| Formula | Space group | System | Theory | Remark | Result |
|---|---|---|---|---|---|
| 3C-SiC | - | Sn dopant on a C site, neutral, defect concentration 1 × 10²⁰ cm⁻³ | r²SCAN + T-matrix and Boltzmann transport | this method missed its lab check; may not be converged in the phonon mesh | lattice thermal conductivity at 300 K (free paths limited by boundaries to 20 nm) 28.1 W/(m K); lattice thermal conductivity at 300 K (free paths limited by boundaries to 100 nm) 58.5 W/(m K); lattice thermal conductivity at 300 K (free paths limited by boundaries to 1000 nm) 90.5 W/(m K) |
| amorphous In-Zn-O with In:Zn = 1:1 | - | 14 O atoms (those within 4 Å of the defect) at an O vacancy holding one H (charge +1; as H on metal; the missing O was bonded to 1 In and 3 Zn; nearest metals Zn at 1.7 Å, In at 2.2 Å, Zn at 2.4 Å, Zn at 2.5 Å and In at 3.3 Å) | r²SCAN | not checked against measurements; a learned potential made the glass; without the cell's charged background, about 0.2 eV higher per unit of positive charge | mean initial-state O 1s binding-energy shift (relative to the same atoms without the defect) 0.05 eV |
| Mg in place of one Rh atom 4.3 Å below the Rh(111) surface | - | - | r²SCAN+rVV10 on rescaled rev-vdW-DF2 geometries | the same calculation in rev-vdW-DF2 missed its lab check on pure metals; the slab may have a lower magnetic state | substitution energy (Mg taken from solid Mg, Rh returned to solid Rh) -0.55 eV |
| amorphous In-Ga-O with In:Ga = 1:1 | - | O atom (bonded to 2 In and 1 Ga; to 2 In and 2 Ga without the defect; 3.91 Å from the defect) at interstitial H (charge +1; as a hydroxyl; nearest metals In at 2.7 Å, In at 2.7 Å, Ga at 2.8 Å, In at 2.8 Å and In at 2.9 Å) | LAK on r²SCAN geometries | such values missed their lab check; a learned potential made the glass; includes a lasting rearrangement of the glass | quadrupole coupling C_Q of ¹⁷O 4.66 MHz |
| gas-phase reaction Ru(cyclo[CHCHCHCHN])(EtCp) + Si(NH2)4 → Ru(NHSi(NH2)3)(EtCp) + cyclo[CHCHCHCHNH] | - | second reactant: a molecular model of an amino group; surface modeled: silicon nitride | transition-state theory with Eckart tunneling on ωB97M-V//ωB97X-D3(BJ) | not checked against measurements; another of the model's groups binds in the highest saddle, which may lie too low | log10 of the reaction probability per collision (100 °C, high-pressure limit) -19.4; log10 of the reaction probability per collision (200 °C, high-pressure limit) -16.6; log10 of the reaction probability per collision (300 °C, high-pressure limit) -14.8; log10 of the reaction probability per collision (400 °C, high-pressure limit) -13.5 |
| WSi2 | No. 139 | Si diffusion via vacancies, self-diffusion, X-rich limits taken at the pure elements or where vacancies form spontaneously, without other compounds of the system | RPBE on r²SCAN geometries | the same calculation in r2SCAN missed its lab check; may not be converged with the cell's size; diffusion in real samples may be far faster | activation energy of diffusion with equilibrium vacancies (W-rich) 1.97 eV; activation energy of diffusion with equilibrium vacancies (Si-rich) 2.43 eV |
| bare Ru(0001) | - | reaction Ta(NMe2)5 → Ta(NMe2)4* + NMe2* (Ta(NMe2)5 = pentakis(dimethylamido)tantalum) at a full inhibitor layer of aniline (bound by aniline → C6H6N* + ½ H2; 1.9 per nm²), less one molecule per cell,, 1.57 nm² cell, gas at 10 Pa | transition-state theory on rev-vdW-DF2//r²SCAN+rVV10 | not checked against measurements; an unconfirmed saddle; the product can fall back, so it assumes a further step that takes 1 s; with estimated vibrations | log10 of the net rate per site in s⁻¹, ignoring competing reactions (150 °C) -4.8; log10 of the net rate per site in s⁻¹, ignoring competing reactions (250 °C) -7.5; log10 of the net rate per site in s⁻¹, ignoring competing reactions (350 °C) -9.4 |
| N vacancy with added O near the interface of Al2O3 on GaN(0001) | - | interface 1 (Al2O3 on Ga-polar GaN(0001)), 1.5 Å into the GaN | HISS | one site in one model; one charge is only metastable; the same calculation in HSE06 missed its lab check | transition level above valence band of GaN (+1/0) 4.24 eV |
| α-Ge | - | complex formed by the O interstitial and the O interstitial, at the measured lattice, charge 0, atom: O with 2 Ge at 1.79 to 1.81 Å, part of the defect | r²SCAN ΔSCF | such values missed their lab check; one k-point can split like atoms by about 0.3 eV | core-level O 1s binding-energy shift (relative to interstitial O at charge 0) 0.24 eV; initial-state part of the O 1s shift (relative to interstitial O at charge 0) 0.27 eV; final-state (screening) part of the O 1s shift (relative to interstitial O at charge 0) -0.03 eV |
| bare NiSi(010), in the setting Pnma, whose b is the shortest axis | - | Ga atom (in C2H5Ga; bonded to C, and to 2 Ni of the surface) of reacted GaEt3 (split into C2H5Ga (on Ni) and 2 × C2H5 (on Si)), coverage 0.89 per nm² | PBEsol ΔSCF on r²SCAN+rVV10 geometries | its lab check passed, but had no case like this; the thin slab distorts; the surface is metastable, as it has a lower form; its calibration, in a metal, may not carry over; other products may be lower | core-level Ga 2p3/2 binding energy (from the Fermi level, calibrated to one measured line) 1116.61 eV |
| Mo | No. 229 | W substituting for Mo at a ⟨100⟩ edge dislocation, b = ⟨100⟩, ξ ∥ ⟨011⟩, (011) glide plane, defect repeated periodically every 8.9 Å along the line | RPBE on PBEsol geometries | the same calculation in r2SCAN missed its lab check in other metals; only the best place tried, as it's hardly bound or is repelled | binding energy to the dislocation (positive if they attract) -0.01 eV |
| intermediate of the gas-phase ligand exchange MoCl4 + Al(N(CH3)2)3 → Mo(N(CH3)2)Cl3 + Al(N(CH3)2)2Cl | - | S = 1, with both the original and the newly formed bonds | ωB97X-D3(BJ) | - | Al-Cl distance (bond that the reaction forms) 2.24 Å; Al-Cl Mayer bond order (bond that the reaction forms) 0.82 |
| amorphous HfO2 with 6.7 OH per nm² | - | reaction [C4H4N]* + HfCp(NMe2)3 → NMe2* + [C4H4N]Hf(C5H5)(NMe2)2 (HfCp(NMe2)3 = (cyclopentadienyl)tris(dimethylamido)hafnium) at a full inhibitor layer of pyrrole (bound by pyrrole + OH* → C4H4N* + H2O; 3.3 per nm²), 1.19 nm² cell, gas at 10 Pa | transition-state theory on optB88-vdW//r²SCAN+rVV10 | not checked against measurements; an unconfirmed saddle; one patch of a glass that a learned potential made; with estimated vibrations | Arrhenius activation energy of the reaction from the adsorbed state (250 °C) 1.38 eV; log10 of the rate constant of the reaction from the adsorbed state in s⁻¹ (250 °C) -3.8; log10 of the reverse rate constant in s⁻¹ (250 °C) -0.5; log10 of the reaction probability per collision (250 °C) -11.8 |
| AlCl3 on clean monoclinic WO3(001) | - | molecular adsorption, coverage 0.92 nm⁻² | r²SCAN+rVV10 | - | net Bader charge on the adsorbate 0.16 e; vacuum level shift on adsorption 0.61 eV |
| methylated amorphous SiO2 (a model of SiOCH), with 2.8 Si-CH3 and 1.4 OH per nm² | - | MoCl5 adsorbed on a full inhibitor layer of (dimethylamino)trimethylsilane (bound by SiMe3(NMe2) + H* → SiC3H9* + C2H7N; 0.7 per nm²), 1.45 nm² cell | transition-state theory on HSE06-D3(BJ)//r²SCAN+rVV10 | not checked against measurements; one patch of a glass that a learned potential made; the slab may have a lower form; with estimated vibrations | log10 of the rate constant of molecular desorption in s⁻¹ (250 °C) 10.7; log10 of the rate constant of molecular desorption in s⁻¹ (400 °C) 12.0; log10 of the rate constant of molecular desorption in s⁻¹ (550 °C) 12.8 |
| Sn-doped tetragonal Hf0.5Zr0.5O2 (P42/nmc) with 6.25% of the cation sites substituted | - | epitaxially strained to the (111) plane of the polar phase at 0% biaxial strain, in its own lowest-energy orientation, single Hf15Zr15Sn2O64 SQS | r²SCAN | not checked against measurements | mean optical permittivity 4.84 |
| amorphous phase of In-Ga-Zn-O with 1:3:6 cation stoichiometry | - | Zn atom (bonded to 4 O; 3.49 Å from the defect) at an O vacancy holding two H (charge +2; as one H on metal and a hydroxyl; the missing O was bonded to 1 In, 1 Ga and 2 Zn; nearest metals Ga at 1.9 Å, Zn at 2.0 Å, Zn at 2.2 Å, In at 3.1 Å and Ga at 3.5 Å) | LAK on r²SCAN geometries | such values missed their lab check; a learned potential made the glass | quadrupole coupling C_Q of ⁶⁷Zn 18.5 MHz |
| sinoite (Si2N2O) | - | O-on-N antisite, charge -2, spin 1/2, about C1 symmetry, nucleus: Si with 2 O at 1.71 to 1.75 Å and 2 N at 1.75 to 1.81 Å, 2.83 Å from the atom with the most spin | DD-PBE0 on HSE06 geometries | this charge is never the stable one | net spin on the atom (in its Voronoi cell) 0.188 electrons |
| amorphous TiO2 with 4.1 OH per nm² | - | reaction MoCl5 → MoCl4* + Cl* at a full inhibitor layer of (dimethylamino)trimethylsilane (bound by SiMe3(NMe2) + H* → SiC3H9* + C2H7N; 3.4 per nm²), less one molecule per cell,, 1.46 nm² cell, gas at 10 Pa | transition-state theory on rev-vdW-DF2//r²SCAN+rVV10 | not checked against measurements; from a constrained structure, not a true saddle; one patch of a glass that a learned potential made; with estimated vibrations | log10 of the rate constant of the reaction from the adsorbed state in s⁻¹ (400 °C) 11.4 |
| Si | No. 227 | ordered alloy formed by replacing 1 out of every 16 Si atoms with O, charge-neutral Si15O supercell, space group Imm2, sheared along [11-2] on the (111) plane, all other stresses zero | HSE06 on r²SCAN geometries | not checked against measurements; the cell distorts with no load, and only one orientation of that was followed; earlier instabilities weren't tested | ideal shear strength (estimated at r2SCAN's peak strain) 7.93 GPa |
| amorphous InGaZnO4 generated with a cooling rate of 3 K/ps | - | Ga atom (bonded to 4 O; 3.87 Å from the defect) at interstitial H (charge -1; as a hydroxyl; nearest metals Zn at 2.3 Å, Ga at 2.3 Å, In at 2.5 Å, Ga at 2.8 Å and In at 2.8 Å) | r²SCAN | such values missed their lab check; a learned potential made the glass; it may ionize in a larger cell; metals trap two of the electrons, and in HSE06 such forms are almost never as stable as charge +1; the sign means little, as η is near 1 | quadrupole coupling C_Q of ⁷¹Ga 9.2 MHz; field-gradient asymmetry η 0.92 |
| breaking of the Si-O bond in a cluster model of SiO2, SiF3-OSi(OSiH3)3, on reaction with HF in the aqueous phase | - | microsolvated by 3 extra waters, 1 mol/L etchant, associative route | LC-ωPBE-D3(BJ)/SMD//B3LYP-D4 | this method missed its lab check | Gibbs energy of the reactant complex relative to the separated reactants (25 °C) 31.5 kJ/mol; Gibbs energy of the first transition state relative to the separated reactants (Si-F forms and H transfer, 25 °C) 33.3 kJ/mol; Gibbs energy of the first intermediate relative to the separated reactants (adduct, 25 °C) -7.7 kJ/mol; Gibbs energy of the second transition state relative to the separated reactants (Si-O forms, 25 °C) 14.2 kJ/mol; Gibbs energy of the second intermediate relative to the separated reactants (adduct, 25 °C) 5.5 kJ/mol; Gibbs energy of the third intermediate relative to the separated reactants (adduct, 25 °C) -3.1 kJ/mol |
| amorphous In-Ga-O with In:Ga = 3:1 | - | O atom (bonded to 2 In and 1 Ga; to 3 In and 1 Ga without the defect; 2.82 Å from the defect) at an O vacancy holding one H (charge +1; as H on metal; the missing O was bonded to 1 In and 2 Ga; nearest metals Ga at 1.8 Å, Ga at 2.2 Å, In at 2.3 Å, In at 3.2 Å and Ga at 3.2 Å) | LAK on r²SCAN geometries | such values missed their lab check; a learned potential made the glass | quadrupole coupling C_Q of ¹⁷O -3.25 MHz |
| (111)-oriented CoSi2 with a bare surface ending in the atomic planes Si, Co, Si | - | C atom (bonded to O and Co) of intact adsorbed CoCp(CO)2, adsorbed at a surface density of 0.91 × 10¹⁴ per cm² | PBEsol ΔSCF on r²SCAN+rVV10 geometries | its lab check passed, but had no case like this; partly dissociated, with a bond stretched by over 18% | core-level C 1s binding energy (from the Fermi level, calibrated to one measured line) 286.57 eV |
| Pca2₁ ZrO2 with Y on 6.25% and Nb on 6.25% of the cation sites | - | σ = 0, single SQS configuration, Zr28Y2Nb2O64 | r²SCAN+rVV10 | not checked against measurements | Hill bulk modulus 203 GPa; Hill shear modulus 105 GPa |
| CoCl2(10-14) surface | - | reaction Co(OCH3)2* → Co vacancy + Co(OCH3)2(g) at a top Co atom (originally bonded to 5 Cl), 1.49 nm² supercell | r²SCAN+rVV10 | not checked against measurements | desorption energy of the etch product 3.47 eV |
| the aqueous cleavage of the Si-N bond of SiF3-N(SiH3)2 (a cluster model of silicon nitride) by water (helped by H3PO4) | - | 3 further explicit waters, etchant at 1 mol/L, associative path | r²SCAN-D4/SMD//B3LYP-D4 | this method missed its lab check; the change with temperature is unreliable; a lower path may exist; ωB97M-V's Si-N barriers are far below those from measured etch rates | log10 of the Eyring rate per bond in s⁻¹ (80 °C, 1 mol/L of etchant) 5.8; log10 of the Eyring rate per bond in s⁻¹ (160 °C, 1 mol/L of etchant) 5.3 |
| TaN | P-6m2 | cleavage on the (10-10) plane, WC-type structure, cut between atomic planes 1.70 Å apart, with N outermost on one side and Ta on the other | r²SCAN | - | rigid separation energy (at a rigid opening of 0.15 Å) 0.294 J/m²; rigid separation energy (at a rigid opening of 0.3 Å) 0.992 J/m²; rigid separation energy (at a rigid opening of 0.45 Å) 1.884 J/m²; rigid separation energy (at a rigid opening of 0.51 Å) 2.260 J/m²; rigid separation energy (at a rigid opening of 0.6 Å) 2.822 J/m²; rigid separation energy (at a rigid opening of 0.8 Å) 4.004 J/m² |
| isolated Ni adatom on an unsupported InSe monolayer | - | - | HSE06 | the same atoms are lower as another defect; such sites, shapes and spins missed their lab check | net spin moment (charge +2) 2 μB; distance from the Ni atom to its nearest neighbour, Se (charge +2) 2.40 Å; height of the Ni atom above the sheet's outer atomic plane (charge +2) 0.94 Å; Bader charge of the Ni atom (charge +2) 0.81 e; net spin moment (charge +1) 1 μB; distance from the Ni atom to its nearest neighbour, Se (charge +1) 2.35 Å |
| the aqueous half-reaction [Cu(C2H4NO2)(H2O)4]⁺ + e⁻ ⇌ [Cu(C2H4NO2)(H2O)] + 3 H2O | - | ligand, in any protonation state: glycinate | ωB97M-V/SMD//B3LYP-D4 with no outer waters and a literature proton hydration energy | this method missed its lab check; the method's mean absolute error on like measurements is 0.49 V | standard reduction potential vs SHE 0.34 V |
| gas-phase dissociation Ru(acac) → Ru + acac | - | acac: acetylacetonato | PBE0-D3(BJ)//ωB97X-D3(BJ) | not checked against measurements; a ground state's spin is unsure; an atom's spin-orbit lowering may be too small | bond dissociation energy at 0 K 3.21 eV |
| w-Ga0.75Sc0.25N with mutually compensating cation and nitrogen vacancies (4.17% and 4.17% of the respective sublattices) | - | zero stress, one Ga34Sc12N46 special quasirandom structure (SQS), single-domain | LDA | not checked against measurements | piezoelectric constant e33 0.84 C/m²; piezoelectric constant e31 -0.95 C/m²; piezoelectric constant e15 -0.56 C/m²; piezoelectric constant e31,f of a clamped film -1.26 C/m² |